Calculated properties

Sr3CaS4 (P4/mmm, tetragonal) was studied in r2SCAN, where its static k value equals 11.4.

When unstrained Sc2O3 (phase not stated) is measured, the static permittivity is 14 (single crystal, 298 K, 50 Hz to 50 kHz). Within r2SCAN, scandium sesquioxide (Sc2O3) (Pbcn, orthorhombic) (cell parameters taken from In2O3) is found to have a static k value of 35.4.

ScBi2SbS6 (P1) (-1.2% uniaxial strain along [001]) was studied in r2SCAN, where its static k value equals 30.8.

GaInS2 (P21/m, monoclinic) was studied in r2SCAN, where its static k value equals 13.0.

silver zinc phosphate (AgZnPO4) (I-4, tetragonal) ((001) plane strained biaxially by -1.6%) was studied in PBEsol, where its static k value equals 7.0.

Within PBEsol, ZnPbSSe (P3m1, trigonal) (remark: doubtful) is found to have a static k value of 19.3.

BaS3 (Aea2) was studied in PBEsol (remark: doubtful), where its static k value equals 9.8.

Hg2PdRb2Cl8 (C2/m, monoclinic) was studied in PBEsol, where its static k value equals 9.3.